Calculated properties

[r2SCAN] cubic Co2 In1 Sc1 (Fm-3m, cubic): shear modulus = 75 GPa, Young's modulus = 181 GPa
[r2SCAN] AgCuGeSe3 (Cc): volume = 23.5 Å³ per atom
[r²SCAN+U] TaV3O4(PO4)4 (P4): bulk modulus = 54 GPa
[r2SCAN] orthorhombic Ir3 O8 Ti1 (010) (Immm, orthorhombic): work function = 6.05 eV
[vdW-DF3-opt2] hexagonal gallium selenide (P-6m2, hexagonal): density = 4.99 g/cm³, energy above competing phases = -67 meV/atom [measured: GaSe (hexagonal, P63/mmc): density 5.03 g/cm³]
[r2SCAN] TlSr2LaO4 (P4/mmm), (211) surface (remark: perhaps lowered by a distortion): surface energy = 0.21 J/m²
[HSE06] monoclinic Hg3 I4 Te1 (Cc, monoclinic): complexity factor of the holes in HSE06 = 0.8, hole mass in HSE06, in the lightest direction = 0.66 mₑ, hole mass in HSE06, in the heaviest direction = 1.94 mₑ, least vertical distance from the holes' band to the next, near its edge, in HSE06 = 0.07 eV, assured complexity factor of the holes in HSE06 = 0.8, assured density-of-states mass of the holes in HSE06 = 1.02 mₑ
[HSE06] trigonal B3 In1 N3 Sb2 Sc1 Te6 (P3, trigonal): computed least direct gap = 0.89 eV